Computed values

Task: estimate the r2SCAN meta-GGA result for Y2AgF7 (R-3m, no. 166).
Answer: field gradient Vzz (Ag) 3.05 ×10²¹ V/m², field gradient's asymmetry (Ag) 0.00, field gradient Vzz (Y) -7.43 ×10²¹ V/m² and field gradient's asymmetry (Y) 0.00

Task: estimate the r2SCAN meta-GGA result for ScW4Mo5 (P4/mmm, no. 123).
Answer: states at Fermi level with spin-orbit coupling 0.53 per eV per atom

Task: estimate the r2SCAN meta-GGA result for Sr3Zn11 (Immm).
Answer: formation energy -0.21 eV/atom

Q: What does r2SCAN meta-GGA give for LaOsSi3 (I4mm)?
A: The states at Fermi level with spin-orbit coupling is 0.39 per eV per atom and the cohesive energy with spin-orbit coupling is 5.78 eV/atom.

Task: estimate the r2SCAN+rVV10 result for Sr8As5S (I-4, no. 82).
Answer: elastic constant (C11) 89.0 GPa, elastic constant (C12) 19.3 GPa, elastic constant (C13) 18.7 GPa, elastic constant (C33) 83.7 GPa, elastic constant (C44) 18.1 GPa and elastic constant (C66) 20.7 GPa

Task: estimate the r2SCAN meta-GGA result for LaAu5Ga3 (Cmcm, no. 63).
Answer: field gradient Vzz (La) 3.83 ×10²¹ V/m², field gradient's asymmetry (La) 0.81, quadrupole coupling size (La) 19.1 MHz and highest NQR line (La) 3.80 MHz

Q: What does HSE06 hybrid DFT give for NaReO4 (I41/a)?
A: The calculated least direct gap is 5.14 eV, the calculated band gap with spin-orbit coupling is 5.09 eV and the calculated least direct gap with spin-orbit coupling is 5.09 eV.

Task: estimate the r2SCAN + SOC result for AgScSnS3 (Cmcm, no. 63).
Answer: valence spin splitting 0.00 meV, valence spin splitting coefficient α 0.00 eV Å, conduction spin splitting 0.00 meV and conduction spin splitting coefficient α 0.00 eV Å

Task: estimate the r2SCAN meta-GGA result for Ca2Pt4GaSn3 (P-4m2, no. 115).
Answer: electrons per atom (filled shells, Pt 5d) 9.1, band centre from the Fermi level (filled shells, Pt 5d) -3.55 eV, electrons per atom (filled shells, Ga 4s) 1.3, band centre from the Fermi level (filled shells, Ga 4s) -6.52 eV, electrons per atom (filled shells, Ga 4p) 2.3 and band centre from the Fermi level (filled shells, Ga 4p) -3.41 eV

Task: estimate the r2SCAN meta-GGA result for RhGa5 (I4/mcm, no. 140).
Answer: permittivity at 633 nm (ε1) 11 and permittivity at 633 nm (ε2) 29

Task: estimate the r2SCAN meta-GGA result for Ca2Ga3Al (Fmmm).
Answer: formation energy -0.51 eV/atom

Task: estimate the r2SCAN shifted to the HSE06 gap result for Na3Np2PuS6 (C2/m, no. 12).
Answer: refractive index at long wavelengths 2.55, electronic permittivity 6.50, refractive index at 589 nm 2.12, birefringence at long wavelengths 0.559, birefringence at 589 nm 1.461 and onset of direct absorption at 1 per μm 1.71 eV